Calculated properties

When interstitial O in amorphous In-Ga oxide (In:Ga = 3:1) (at a site where it rests at charge 0 as a peroxide ion, with O bonded to In at 2.11 Å, In at 2.13 Å, and O bonded to In at 2.12 Å, Ga at 2.14 Å) is calculated with r2SCAN (remark: a learned potential made the glass; not checked against measurements, and a related check on crystals missed; a single hole may be bound too weakly; one site in one model), the (1−/2−) charge transition level below the CBM is 0.79 eV and the (1−/2−) charge transition level above the VBM is 0.51 eV.

When the N_O defect in amorphous InGaZnO4 (parent site O, CN = 3: Ga (1.83 Å), Zn (1.93 Å), Zn (1.96 Å)) is calculated with r2SCAN (remark: a learned potential made the glass; not checked against measurements, and a related check on crystals missed; a single hole may be bound too weakly; one site in one model; includes a lasting rearrangement of the glass), the (1+/0) charge transition level below the CBM is 1.31 eV and the (1+/0) charge transition level above the VBM is 0.12 eV.

We ran HSE06 on oxygen vacancy in amorphous mixed In–Ga oxide, metal ratio In:Ga = 2:1 (sample #7, 180 atoms) (remark: a learned potential made the glass; not checked against measurements; the RPA puts such levels lower in energy) and found that its energy separation EC − ET for the +2/0 transition between the lowest-energy sites of the two charge states is -0.57 eV.

We ran HSE06 (relaxed in HSE06) on an O vacancy in amorphous In-Ga-Zn oxide (In:Ga:Zn = 2:1:2) (161-atom sample no. 6) (remark: a learned potential made the glass; not checked against measurements; the RPA puts such levels lower in energy) and found that its energy separation EC − ET for the +2/0 transition between the lowest-energy sites of the two charge states is -0.38 eV.

When interstitial O in amorphous Ga-Zn oxide (Ga:Zn = 1:5) (at a site where it rests at charge 0 as a peroxide ion, with O bonded to Zn at 2.03 Å, Zn at 2.04 Å, Zn at 2.06 Å, and O bonded to Zn at 1.93 Å, Zn at 2.10 Å) is calculated with DD-PBE0 (remark: a learned potential made the glass; not checked against measurements, and a related check on crystals missed; a single hole may be bound too weakly; one site in one model), the (0/1−) charge transition level below the CBM is 1.10 eV, the (1−/2−) charge transition level below the CBM is 1.66 eV, the (0/1−) charge transition level above the VBM is 2.55 eV and the (1−/2−) charge transition level above the VBM is 1.99 eV.

When H interstitial in amorphous In-Ga-Zn-O (In:Ga:Zn = 3:1:2) (sample #5, 168 atoms) is calculated with HSE06 (relaxed in HSE06) (remark: a learned potential made the glass; not checked against measurements; the RPA puts such levels lower in energy), the (+1/-1) transition level below the conduction band minimum (most stable site for each charge state, hydride only for charge -1) is -1.02 eV and the energy separation EC − ET for the +1/-1 transition between the lowest-energy sites of the two charge states is -0.78 eV.

We ran HSE06 on substitutional F at the O site in a-InGaZnO with In:Ga:Zn = 2:3:1 (4-fold O site, pre-defect distances 1.86/2.06 Å to Ga and 2.20/2.23 Å to In) (remark: a learned potential made the glass; not checked against measurements; one site in one model; includes a lasting rearrangement of the glass) and found that its (1+/1−) charge transition level below the CBM is -0.42 eV.

We ran DD-PBE0 on self-trapped holes (a peroxide at charge +2) in amorphous In-Ga-Zn oxide (In:Ga:Zn = 1:3:2) (mean over sites at the top of the valence band) (remark: a learned potential made the glass; not checked against measurements, and a related check on crystals missed) and found that its (2+/0) charge transition level below the CBM is 2.62 eV and its (2+/0) charge transition level above the VBM is 1.35 eV.

When N on O's site in amorphous Ga-Zn oxide (Ga:Zn = 1:2) (at an O site originally bonded to Ga at 1.89 Å, Zn at 1.96 Å, Zn at 2.01 Å, Zn at 2.02 Å) is calculated with HISS (remark: a learned potential made the glass; not checked against measurements, and a related check on crystals missed; one site in one model), the (1+/1−) charge transition level below the CBM is 1.21 eV and the (1+/1−) charge transition level above the VBM is 2.50 eV.

We ran r2SCAN on oxygen vacancy in amorphous mixed In–Zn oxide, metal ratio In:Zn = 2:1 (sample #1, 168 atoms) (remark: a learned potential made the glass; not checked against measurements; the RPA puts such levels lower in energy) and found that its energy separation EC − ET for the +2/0 transition between the lowest-energy sites of the two charge states is -0.52 eV.

When Sb_N defect in a freestanding h-BN monolayer is calculated with HSE06 (remark: the conduction band edge is a weakly bound state; such values missed their lab check), the (1+/0) charge transition level below the CBM is 5.67 eV and the (0/1−) charge transition level below the CBM is 0.16 eV.

We ran HISS on interstitial H in amorphous In-Zn oxide (In:Zn = 1:3) (153-atom sample no. 2) (remark: a learned potential made the glass; not checked against measurements) and found that its (+1/-1) transition level below the conduction band minimum (most stable site for each charge state, hydride only for charge -1) is -0.84 eV and its energy separation EC − ET for the +1/-1 transition between the lowest-energy sites of the two charge states is -0.60 eV.